First-principles data

## alpha-Al2O3 (R-3c), Mn on Al's site, charge +1, spin 3/2, about C3 symmetry, nucleus: Mn with 6 O at 1.87 to 1.92 Å, part of the defect and with the most spin
HSE06 results
remark: transition-metal guests' couplings missed their lab check; the orbital term is left out, and may be large
isotropic ⁵⁵Mn HFC a_iso: -122 MHz
uniaxial hyperfine parameter b of manganese-55 (defined by A∥ = a + 2b): 1.10 MHz